{"compound": "zinc-blende GaAs", "space_group": "F-43m", "system": "Si on Ga's site next to a vacancy of Ga, charge 0, Cs symmetry", "method": "RPBE at r2SCAN's lattice", "remark": "the ground state's spin is unsure", "mean Si–As distance over 4 neighbors of the defect Si atom in a 64-site cell with one k-point [Å]": 2.401}